Calculations on an O atom (bonded to 2 Ga and 1 Zn; 3.63 Å from the defect) at interstitial H (charge -1; as a hydroxyl; nearest metals Zn at 2.4 Å, Zn at 2.5 Å, Zn at 2.6 Å, In at 2.6 Å and Ga at 2.8 Å) in amorphous InGaZnO4 with r2SCAN (remark: such values missed their lab check; a learned potential made the glass; it may ionize in a larger cell; metals trap two of the electrons, and in HSE06 such forms are almost never as stable as charge +1) yield a ¹⁷O QCC (C_Q) of 4.33 MHz and an asymmetry parameter η of the electric field gradient tensor of 0.32.